a fit to the RPA's screening (on r2SCAN's bands) predicts that CaSnN2 (R-3m) has a reciprocal screening length of 1.43 Å⁻¹. a fit to the RPA's screening (on r2SCAN's bands) gives CsTlF2 (P21/m) a reciprocal screening length of 1.25 Å⁻¹. a fit to the RPA's screening (on r2SCAN's bands) predicts that Li2CdCl4 (Imma) has a reciprocal screening length of 1.28 Å⁻¹. a fit to the RPA's screening (on r2SCAN's bands) gives ZnBeS2 (Pna21) a reciprocal screening length of 1.31 Å⁻¹.